In2Ga3Al3Sb8 (space group P1) / EV93 / calculated widest gap in the density of states around EF: 0.447 eV / calculated ε(lowest unoccupied) − ε(highest occupied): 0.447 eV